Computed values

- monoclinic LaGeSe₃ [P2₁/c]: strained cells' levels (r²SCAN, without spin-orbit coupling) deformation potential E_def of the valence band 0.9 eV
- monoclinic SnSi₂Te₆ [C2/c], temperature: 300, bands: hse06, carriers: holes, doping: 19: strained cells' levels (r²SCAN, without spin-orbit coupling) deformation potential E_def of the valence band 2.0 eV
- stannite-type CuZn₂GaSe₄: strained cells' levels (r²SCAN, without spin-orbit coupling) deformation potential E_def of the valence band 1.6 eV
- tetragonal Ag₂InGaS₄ [I-4]: strained cells' levels (r²SCAN, without spin-orbit coupling) deformation potential E_def of the valence band 2.6 eV
- orthorhombic ordered CdTe₀.₂₅S₀.₇₅ [Pmn2₁]: strained cells' levels (r²SCAN, without spin-orbit coupling) deformation potential E_def of the valence band 1.6 eV
- Mg2TaN3 [Cmc21]: strained cells' levels (r²SCAN, without spin-orbit coupling) deformation potential E_def of the valence band 3.2 eV
- monoclinic Mg₃SeS₂ [C2/c], temperature: 900, bands: hse06, carriers: holes, doping: 19: strained cells' levels (r²SCAN, without spin-orbit coupling) deformation potential E_def of the valence band 2.9 eV
- Ba2GeAs2 [P21/c]: strained cells' levels (r²SCAN, without spin-orbit coupling) deformation potential E_def of the valence band 1.8 eV